DFT results

## amorphous SiO2 with 4.1 OH per nm², etch step (*O)2Si(OH)2 + HF(g) + NH3(g) → (*O)SiF(OH)2 + *OH + NH3(g) (HF breaking the Si-O back bond, with NH3 as the proton's relay), at a site where one Si atom starts bonded to O at 1.60, O at 1.63, O at 1.64, O at 1.64 Å, 1.45 nm² cell
ωB97M-V//r2SCAN+rVV10 results
remark: r2SCAN+rVV10 missed its lab check on barriers; a higher saddle may lie on the way; one patch of a glass that a learned potential made; one site of one small amorphous model; the saddle covers only a later part of the step; the surface is metastable, as it has a lower form
intrinsic activation energy (relative to the adsorbed reactant): 0.57 eV
energy of the TS referenced to the separated reactants: -1.05 eV